Crystal, Symmetry, System, Functional, Remark, Result
one Ca atom on free-standing monolayer 1T-HfSe2 with one Se vacancy in the upper face, -, -, HSE06+rVV10 on r2SCAN+rVV10 geometries, the same calculation in r2SCAN+rVV10 missed its lab check; may not be converged, energy relative to the free atom (at the transition state for passing through) 0.22 eV; energy relative to an adatom on the pristine sheet (at the transition state for passing through) 3.31 eV
α-cristobalite SiO2(101) slab bearing 4.9 single silanols (≡Si-OH) per square nanometer of surface, -, "band of the C-H stretch of CH3 bonded to N (the lower in wavenumber of 2 such; 4 modes per cell) at the reacting site after the step O-SiMe3* + Sn(NMe2)4 → O-Sn(NMe2)3* + SiMe3(NMe2) (earlier: SiMe3(NMe2) binds at O-H and loses NMe2 as HNMe2), in-plane cell area of 1.6 nm²", r2SCAN+rVV10, such values missed their lab check in r2SCAN+rVV10; the product may have lower forms, harmonic wavenumber of the band's lowest mode 2931 cm-1; harmonic wavenumber of the band's highest mode 2949 cm-1
4H-carborundum, -, "vanadium substitutional on Si complexed with a Ge substitutional on Si, 4H polytype, charge 0, spin 1/2, on the hexagonal site of Si and the quasi-cubic site of Si, about Cs symmetry, nucleus: Si with 4 C at 1.87 to 1.89 Å, 3.05 Å from the atom with the most spin, mean of 2 alike", r2SCAN on HSE06 geometries, -, net spin on the atom (in its Voronoi cell) 0.008 electrons
TiSi2, Fddd, "free-standing 0.87 nm thick (111) film, with a the shortest axis and c the longest, 14 atomic layers, both faces Si-terminated and cut 0.28 Å above the next Si layer, with 4.4 O atoms/nm² adsorbed in an ordered layer on the top face, 300 K, current along [1-10]", RPBE on rescaled r2SCAN geometries, not checked against measurements; partly reconstructed from the ideal cut, ballistic conductance per width (Fermi level shifted by -0.2 eV) 4.97 G₀/nm; ballistic conductance per width (Fermi level shifted by -0.1 eV) 5.04 G₀/nm; ballistic conductance per width (Fermi level shifted by +0.1 eV) 3.43 G₀/nm; ballistic conductance per width (Fermi level shifted by +0.2 eV) 3.49 G₀/nm